Calculated properties

| crystal | symmetry | case | theory | remark | result |
|---|---|---|---|---|---|
| amorphous HfO2 at zero adsorbate coverage | - | reaction Hf* + CF3COOH(g) → Hf(CF3COO)* + H* (on O) at a top Hf atom (originally bonded to 5 O), lateral cell area of 1.19 nm² | ωB97M-V//r2SCAN+rVV10 | not checked against measurements; one patch of a glass that a learned potential made | ΔE_rxn for the ligand-uptake step -3.07 eV |
| the gas-phase dissociation SbH2(OiPr) → SbH(OiPr) + H | - | - | PBE0-D3(BJ)//ωB97X-D3(BJ) | not checked against measurements | bond dissociation energy at 0 K 2.62 eV |
| gas-phase abstraction from IrF6 by atomic hydrogen to form IrF5 and HF | - | - | PBE0-D3(BJ)//ωB97X-D3(BJ) | the same calculation in ωB97M-V missed its lab check on activation energies; spin-contaminated; part of the path wasn't followed, so the barrier may be higher; strong spin-orbit coupling is left out | Δ‡H at 298 K (triplet PES, referenced to separated reactants) -10.2 kJ mol⁻¹ |
| polar orthorhombic (Pca21) HfO2 with Sr on 6.25% of the cation sites and compensating vacancies on 3.12% of the O sites | - | (001) film, εxx = εyy = 0%, single SQS cell (Hf30Sr2O62) | r2SCAN+rVV10 | not checked against measurements | a lattice parameter 5.258 angstrom; lattice constant b 5.021 angstrom; unit-cell parameter c 5.094 angstrom |
| acidic hydrolysis of Si(NHSiH3)(OSiH3)(OH)-NHSiH3 (a SiON cluster model) at the Si-N bond by H3O⁺ in aqueous solution | - | associative attack at 1 molar etchant, with 3 more water molecules included explicitly | LC-ωPBE-D3(BJ)/SMD//B3LYP-D4 | this method missed its lab check; ωB97M-V's Si-N barriers are far below those from measured etch rates | Gibbs free energy of activation ΔG‡ at 25 °C for the greatest climb from the reactants or any previously reached minimum 51.1 kJ mol⁻¹; log10 of the reaction rate per bond in 1/s from the Eyring equation at 25 °C with 1 M etchant 3.8 |
| substrate-free Hf0.5Zr0.5O2 film with a thickness of 4 cation layers, cut parallel to the (100) plane of the polar Pca21 crystal | - | polar axis along c, alternating Hf and Zr planes, 2 H2O adsorbed per 26 Å² surface cell on each side | r2SCAN+rVV10 | the same calculation in HSE06 missed its lab check; sensitive to the arrangement of H; the k-mesh can miss a band edge | E_vac − E_VBM(bulk) at the positive polar surface 6.07 eV; bulk-referenced ionization potential of the negatively polarized surface 6.38 eV |
| SiClCH3 adsorbed on Si-terminated tetragonal MoSi2(112) | - | - | RPBE//rev-vdW-DF2 | the same calculation in rev-vdW-DF2 missed its lab check | E_f (vs. CH4(g), SiH4(g), HCl(g), H2(g)) -0.52 eV |
| amorphous SiO2 with 4.1 OH per nm² | - | intact adsorbed Si(OEt)4, coverage 0.69 per nm² | r2SCAN on r2SCAN+rVV10 geometries | one small patch, and a learned potential made the glass; the surface is metastable, as it has a lower form | adsorbate-induced vacuum level shift relative to the adsorbate-free surface -0.52 eV |
| TiN | Fm-3m | in compression along [110], other stresses relaxed | RPBE | past the first instability in r2SCAN | σ_true (compression positive) at compressive strain ε = 26.5% 125.9 GPa; σ_true (compression positive) at compressive strain ε = 27% 121.0 GPa; σ_true (compression positive) at compressive strain ε = 28% 121.0 GPa |
| gas-phase reaction Li(NEt2) → LiH + EtN=CHMe | - | - | r2SCAN-D4//PBE0-D3(BJ) | not checked against measurements | enthalpy change of the reaction at 298 K 142.0 kJ mol⁻¹ |
| the gas-phase dissociative electron attachment e⁻ + SiMe3(NHSiMe3) → SiMe2(NHSiMe3)⁻ + CH3 | - | - | PBE0-D3(BJ)//ωB97X-D3(BJ) | not checked against measurements | 0 K thermochemical threshold energy 2.90 eV |
| Ag-doped Σ5 (001) twist grain boundary in fcc Rh | - | Γ = 1/0.72 atoms/nm² | DFT-PBEsol | only its sign in r2SCAN was checked against measurements | ΔW_sep per solute atom (Rice-Wang), solute at the most stable site of either fracture surface, negative for embrittlement -0.64 eV |
| lone copper adatom on a pseudomorphic Nb monolayer film on Mo(110) | - | - | DFT-PBEsol | not checked against measurements; the added element's arrangement is assumed | lowest hopping diffusion barrier 0.264 eV |
| thermal ALD of Al3Ti on Al-terminated Al3Ti(110) using TiI4 and then AlH(CH3)2 | - | doses: 10 Pa for 2 s then 100 Pa for 10 s, with 5 s purges | a mean-field microkinetic model on optB88-vdW//rev-vdW-DF2 (worse than guessing on published processes) | this model missed its lab check; saturation is unsure, as dense layers rebuild the surface; the cycles deposit an excess of the co-reactant's metal, off the film's composition, with solid C favoured; the amount may depend on the film's assumed reach; the co-reactant alone keeps depositing its own metal; the outcome rests on a by-product's vapour pressure, which is very unsure | net GPC (Al, 200 °C) 20000 atoms/nm²; net GPC (Ti, 200 °C) 9.2 atoms/nm² |
| COOH on F/Ir(111) at an F precoverage of 11.6 atoms/nm² | - | simulation cell of 1.03 nm² in the surface plane | rev-vdW-DF2 | - | Bader net charge Q_ads 0.03 e; adsorption-induced work function change -0.25 eV; highest unscaled harmonic adsorbate frequency ω_max 3142 cm-1 |
| zincblende AlAs | F-43m | Ag(Al) | hybrid DFT (HSE06) | this charge state isn't settled | d_min(Ag–As), q = +1 2.52 angstrom; displacement of Ag from the lattice site in charge state +1 0.03 angstrom |